BaCaAlF7 (C2/m) was studied in r²SCAN, where its density equals 4.16 g/cm³, its energy above competing phases equals -3 meV/atom and its cohesive energy equals 5.51 eV/atom.
Within r²SCAN, Cs2K2NiO4 (Pmmn) is found to have a density of 3.93 g/cm³ and a cohesive energy of 3.34 eV/atom.
Within r²SCAN, GdNiIn (P-62m) is found to have a density of 8.98 g/cm³, an energy above competing phases of -4 meV/atom, a cohesive energy of 4.20 eV/atom and a states at Fermi level of 0.61 per eV per atom.
K6Si2O7 (P21/c) was studied in r2SCAN+rVV10, where its density equals 2.74 g/cm³, its energy above competing phases equals 16 meV/atom and its cohesive energy equals 4.74 eV/atom.
Within r²SCAN, BaHgSe2 (Pmc21) is found to have a density of 6.37 g/cm³, an energy above competing phases of 18 meV/atom and a cohesive energy of 3.24 eV/atom.
K3NaW2Tc2O12 (I-4m2) was studied in r2SCAN+rVV10, where its density equals 6.28 g/cm³, its energy above competing phases equals 7 meV/atom, its cohesive energy equals 5.60 eV/atom and its states at Fermi level equals 0.08 per eV per atom.
MoF (I4/mmm) was studied in r2SCAN+U, where its density equals 4.34 g/cm³ and its energy above competing phases equals 1019 meV/atom.
Within PBE, TiCoSi (Pnma) is found to have a density of 5.73 g/cm³, a cohesive energy of 5.77 eV/atom and a states at Fermi level of 0.92 per eV per atom.
Within r²SCAN, BaCu5CdP2 (P4/mmm) is found to have a density of 6.85 g/cm³, an energy above competing phases of 13 meV/atom, a cohesive energy of 3.65 eV/atom and a states at Fermi level of 0.20 per eV per atom.
Within r²SCAN, FeCo2Al3 (P4/mmm) is found to have a density of 6.00 g/cm³, an energy above competing phases of 11 meV/atom, a cohesive energy of 4.58 eV/atom and a states at Fermi level of 0.22 per eV per atom.
Li2CuAlP2 (I-42d) was studied in r2SCAN+rVV10, where its density equals 3.12 g/cm³, its energy above competing phases equals 32 meV/atom and its cohesive energy equals 3.67 eV/atom.
Sb2O3 (Cmc21) was studied in r2SCAN+rVV10, where its density equals 5.63 g/cm³, its energy above competing phases equals 20 meV/atom and its cohesive energy equals 4.26 eV/atom. As measured, Sb2O3 (phase not stated) has a density of 5.82 g/cm³ and a cohesive energy of 4.0547 eV per atom (0 K).
LiGdTi2O6 (P21/m) was studied in r2SCAN+U, where its density equals 5.46 g/cm³ and its energy above competing phases equals 40 meV/atom.
Within r2SCAN+rVV10, Cs2GeI4Br2 (Imm2) is found to have a density of 4.75 g/cm³, an energy above competing phases of 34 meV/atom and a cohesive energy of 2.65 eV/atom.
Within r2SCAN+rVV10, vacancy-ordered double perovskite Rb2TeCl6 is found to have a density of 3.25 g/cm³, an energy above competing phases of -87 meV/atom and a cohesive energy of 2.90 eV/atom. In experiments on it, the density is 3.146 g/cm³.
HfNbOsB (Amm2) was studied in r²SCAN, where its density equals 13.70 g/cm³, its energy above competing phases equals 100 meV/atom, its cohesive energy equals 7.49 eV/atom and its states at Fermi level equals 0.21 per eV per atom.
La3Pb (Pm-3m) was studied in r²SCAN, where its density equals 7.88 g/cm³, its energy above competing phases equals 9 meV/atom, its cohesive energy equals 4.14 eV/atom and its states at Fermi level equals 1.10 per eV per atom.
IrSiS3 (R-3) was studied in r2SCAN+rVV10, where its density equals 5.70 g/cm³, its energy above competing phases equals 148 meV/atom and its cohesive energy equals 4.84 eV/atom.
Within r²SCAN, HgInAlTe4 (I-4) is found to have a density of 5.88 g/cm³, an energy above competing phases of -2 meV/atom and a cohesive energy of 2.67 eV/atom.
Cr7V3O16 (P1) was studied in r2SCAN+U, where its density equals 4.97 g/cm³ and its energy above competing phases equals 38 meV/atom.
MgBeSiO4 (I-4) was studied in r²SCAN, where its density equals 2.92 g/cm³.
Within r²SCAN, Mn2NiBi2 (P63mc) is found to have a density of 9.23 g/cm³, an energy above competing phases of 49 meV/atom, a cohesive energy of 3.22 eV/atom and a states at Fermi level of 0.27 per eV per atom.
Within r²SCAN, Y4MnFe3O12 (P21/c) is found to have a density of 5.71 g/cm³, an energy above competing phases of 8 meV/atom and a cohesive energy of 6.25 eV/atom.
TlVCl3 (Pm-3m) was studied in r2SCAN+U, where its density equals 4.87 g/cm³ and its energy above competing phases equals 32 meV/atom.